Computed values

r2SCAN meta-GGA run on interstitial H in amorphous In2O3 (in cells of 150 atoms), q = -1, H–In = 1.93 and 1.97 Å, nearest O at 2.46 Å from H (remark: a learned potential made the glass; this method's wavenumbers just missed their lab check) finished: highest hydrogen mode frequency, harmonic = 1423 1/cm, QB(H) = -0.47 e
r2SCAN meta-GGA run on O vacancy holding one H in amorphous In-Ge oxide (In:Ge = 5:1), q = -1, H–In = 1.78 and 2.23 Å, nearest O at 2.72 Å from H (remark: a learned potential made the glass; this method's wavenumbers just missed their lab check) finished: highest hydrogen mode frequency, harmonic = 1613 1/cm, QB(H) = -0.47 e
r2SCAN meta-GGA run on hydrogen interstitial defect in a-In-Y-O, In/Y = 5/1, q = -1, H–In = 1.90 and 2.20 Å, nearest O at 2.51 Å from H (remark: a learned potential made the glass; this method's wavenumbers just missed their lab check) finished: highest hydrogen mode frequency, harmonic = 1292 1/cm, QB(H) = -0.50 e
r2SCAN meta-GGA run on hydrogen interstitial defect in a-In-Mg-O, In/Mg = 5/1, q = -1, H–In = 1.86 and 2.13 Å, nearest O at 2.54 Å from H (remark: a learned potential made the glass; this method's wavenumbers just missed their lab check) finished: highest hydrogen mode frequency, harmonic = 1322 1/cm, QB(H) = -0.45 e
r2SCAN meta-GGA run on interstitial H in amorphous In-Sn-Zn oxide (In:Sn:Zn = 4:1:1), charge -1, with H bonded to In at 1.75 Å, In at 1.91 Å, and 2.59 Å from the nearest O (remark: a learned potential made the glass; this method's wavenumbers just missed their lab check) finished: highest hydrogen mode frequency, harmonic = 1806 1/cm, QB(H) = -0.38 e
r2SCAN meta-GGA run on O vacancy holding one H in amorphous In-Al oxide (In:Al = 2:1), q = -1, H–In = 1.83 and 2.30 Å, nearest O at 2.57 Å from H (remark: a learned potential made the glass; this method's wavenumbers just missed their lab check) finished: highest hydrogen mode frequency, harmonic = 1465 1/cm, QB(H) = -0.48 e
r2SCAN meta-GGA run on interstitial H in amorphous Ga-Sn oxide (Ga:Sn = 1:1), charge -1, with H bonded to Sn at 1.80 Å, Sn at 1.95 Å, and 2.42 Å from the nearest O (remark: a learned potential made the glass; this method's wavenumbers just missed their lab check) finished: highest hydrogen mode frequency, harmonic = 1627 1/cm, QB(H) = -0.43 e